Computed values

r²SCAN+rVV10 run on SiO2(101) (α-cristobalite, 4.9 single silanols/nm²), band of the Si-O stretch of OH bonded to Si (mixed with the motion of the slab's own bonds; the higher in wavenumber of 2 such; 2 modes per cell) at the reacting site before the step O-HfCl3* + N2H4 → O-HfCl2(NHNH2)* + HCl (earlier: HfCl4 binds at O-H and loses Cl as HCl), in-plane cell area of 1.6 nm² (remark: such values missed their lab check in r2SCAN+rVV10) finished: harmonic wavenumber of the band's lowest mode = 967 cm-1, harmonic wavenumber of the band's highest mode = 988 cm-1, harmonic wavenumber (as seen by a field normal to the surface) = 973 cm-1, harmonic wavenumber (as seen by a field parallel to the surface) = 984 cm-1